Compound  Case  Functional  Remark  Result
one Ge atom filling a single Al vacancy 4.2 Å beneath the Al/Ni-terminated (110) facet of NiAl  -  BEEF-vdW on rescaled rev-vdW-DF2 geometries  the same calculation in rev-vdW-DF2 missed its lab check on pure metals  formation energy of substitutional Ge on the Al site (referenced to the elemental solids) 1.13 eV
one Ni dopant at a first-layer Cu lattice site of the Cu(100) slab  -  r2SCAN+rVV10 on rescaled rev-vdW-DF2 geometries  the same calculation in rev-vdW-DF2 missed its lab check on pure metals; run without spin, though it may be magnetic  energy of substituting an atom from ferromagnetic solid nickel for copper, with the removed atom going to solid copper 0.43 eV; energy change on moving the impurity to this site from an equivalent site 5.4 Å below the surface 0.39 eV
single N-for-Ta substitution 4.0 Å under the terminating Al plane of Al3Ta(110)  N relaxes off the site  r2SCAN+rVV10 on rescaled rev-vdW-DF2 geometries  the same calculation in rev-vdW-DF2 missed its lab check on pure metals  E_subst for N replacing Ta, with μ(N) = E(NH3, gas) − (3/2)E(H2, gas) and μ(Ta) = E(solid Ta) per atom 2.44 eV
Ge in place of one Co atom 0.1 Å below the Co/Si-terminated CoSi(100) surface  -  RPBE on rescaled rev-vdW-DF2 geometries  the same calculation in rev-vdW-DF2 missed its lab check on pure metals; the clean slab may be magnetic  substitution energy of Ge for Co relative to solid Ge and ferromagnetic bulk Co 0.46 eV